gallium titanium oxide (Ga2TiO5) (C2/c)
functional: r2SCAN meta-GGA
average phonon frequency of the Ga atoms: 221 cm-1
average phonon frequency of the Ti atoms: 292 cm-1
average phonon frequency of the O atoms: 460 cm-1

V4O7 (P-1)
functional: r2SCAN+U
average phonon frequency: 386 cm-1
Debye characteristic temperature from the first moment of the phonon spectrum: 740 K
maximum phonon gap: 30 cm-1
zero-point energy: 71.7 meV atom⁻¹
heat capacity per unit mass at constant volume and 298 K: 0.647 J g⁻¹ K⁻¹
experimental value: Debye temperature = 729 K

Ba4P2S (Fd-3m)
functional: r2SCAN+rVV10
average phonon frequency of the Ba atoms: 82 cm-1
average phonon frequency of the P atoms: 188 cm-1
average phonon frequency of the S atoms: 157 cm-1

Ba2LaRuO6 (R-3)
functional: r2SCAN meta-GGA
average phonon frequency of the Ba atoms: 88 cm-1
average phonon frequency of the La atoms: 150 cm-1
average phonon frequency of the Ru atoms: 262 cm-1
average phonon frequency of the O atoms: 352 cm-1

magnesium nickel tin oxide (MgNiSnO4) (Imma)
functional: r2SCAN+U
average phonon frequency of the Mg atoms: 335 cm-1
average phonon frequency of the Ni atoms: 229 cm-1
average phonon frequency of the Sn atoms: 215 cm-1
average phonon frequency of the O atoms: 457 cm-1

CuAu-ordered copper aluminum diselenide
functional: r2SCAN+rVV10
average phonon frequency of the Cu atoms: 112 cm-1
average phonon frequency of the Al atoms: 288 cm-1
average phonon frequency of the Se atoms: 146 cm-1

barium zirconium oxide (BaZr2O5) (C2/m)
functional: r2SCAN meta-GGA
average phonon frequency of the Ba atoms: 89 cm-1
average phonon frequency of the Zr atoms: 232 cm-1
average phonon frequency of the O atoms: 393 cm-1

silver gold gallium telluride (AgAuGa2Te4) (I-4)
functional: r2SCAN+rVV10
average phonon frequency of the Ag atoms: 83 cm-1
average phonon frequency of the Au atoms: 52 cm-1
average phonon frequency of the Ga atoms: 159 cm-1
average phonon frequency of the Te atoms: 116 cm-1

strontium zinc oxide (SrZn2O3) (Immm)
functional: r2SCAN meta-GGA
average phonon frequency of the Sr atoms: 128 cm-1
average phonon frequency of the Zn atoms: 187 cm-1
average phonon frequency of the O atoms: 366 cm-1

Sc4Zr3O12 (P-1)
functional: r2SCAN meta-GGA
average phonon frequency of the Sc atoms: 272 cm-1
average phonon frequency of the Zr atoms: 223 cm-1
average phonon frequency of the O atoms: 435 cm-1

Cu2Cr3SnS8 (R-3m)
functional: r2SCAN meta-GGA
average phonon frequency of the Cu atoms: 135 cm-1
average phonon frequency of the Cr atoms: 222 cm-1
average phonon frequency of the Sn atoms: 137 cm-1
average phonon frequency of the S atoms: 270 cm-1

Heusler Cu2TiIn (Fm-3m)
functional: r2SCAN meta-GGA
average phonon frequency of the Cu atoms: 136 cm-1
average phonon frequency of the Ti atoms: 205 cm-1
average phonon frequency of the In atoms: 136 cm-1

manganese iron titanium oxide (MnFeTi2O6) (P1)
functional: r2SCAN+U
average phonon frequency of the Mn atoms: 189 cm-1
average phonon frequency of the Fe atoms: 195 cm-1
average phonon frequency of the Ti atoms: 320 cm-1
average phonon frequency of the O atoms: 430 cm-1

Cr4OF11 (C2)
functional: r2SCAN+U
average phonon frequency of the Cr atoms: 335 cm-1
average phonon frequency of the O atoms: 388 cm-1
average phonon frequency of the F atoms: 335 cm-1

Rb3PtH5 (P4/mbm)
functional: r2SCAN meta-GGA
average phonon frequency of the Rb atoms: 66 cm-1
average phonon frequency of the Pt atoms: 74 cm-1
average phonon frequency of the H atoms: 960 cm-1

rubidium calcium arsenide (RbCaAs) (P4/nmm)
functional: r2SCAN+rVV10
average phonon frequency of the Rb atoms: 60 cm-1
average phonon frequency of the Ca atoms: 181 cm-1
average phonon frequency of the As atoms: 120 cm-1

barium platinum aluminum oxide (Ba3PtAl10O20) (C2/m)
functional: r2SCAN meta-GGA
average phonon frequency of the Ba atoms: 99 cm-1
average phonon frequency of the Pt atoms: 212 cm-1
average phonon frequency of the Al atoms: 465 cm-1
average phonon frequency of the O atoms: 487 cm-1

calcium gallium nitride (Ca5Ga2N4) (Cmce)
functional: r2SCAN meta-GGA
average phonon frequency of the Ca atoms: 205 cm-1
average phonon frequency of the Ga atoms: 168 cm-1
average phonon frequency of the N atoms: 404 cm-1

CsFe(SO4)2 (P-3)
functional: r2SCAN+U
average phonon frequency of the Cs atoms: 59 cm-1
average phonon frequency of the Fe atoms: 241 cm-1
average phonon frequency of the S atoms: 682 cm-1
average phonon frequency of the O atoms: 506 cm-1

Cs2SiS3 (C2/m)
functional: r2SCAN+rVV10
average phonon frequency of the Cs atoms: 56 cm-1
average phonon frequency of the Si atoms: 386 cm-1
average phonon frequency of the S atoms: 222 cm-1

HfTiN2 (P4/mmm)
functional: r2SCAN meta-GGA
average phonon frequency of the Hf atoms: 153 cm-1
average phonon frequency of the Ti atoms: 204 cm-1
average phonon frequency of the N atoms: 508 cm-1

LaY7O12 (I212121)
functional: r2SCAN meta-GGA
average phonon frequency of the La atoms: 152 cm-1
average phonon frequency of the Y atoms: 196 cm-1
average phonon frequency of the O atoms: 391 cm-1

Mn2WSe4 (P1)
functional: r2SCAN meta-GGA
average phonon frequency of the Mn atoms: 192 cm-1
average phonon frequency of the W atoms: 135 cm-1
average phonon frequency of the Se atoms: 152 cm-1

cadmium zinc oxide (Cd4ZnO5) (R3m)
functional: r2SCAN meta-GGA
average phonon frequency of the Cd atoms: 120 cm-1
average phonon frequency of the Zn atoms: 157 cm-1
average phonon frequency of the O atoms: 401 cm-1